Crystal & Method & Energy relative to the starting structure [eV] \\
\hline
Si(001) surface with 3 added O (configuration 936076) & PBEsol & -0.85 \\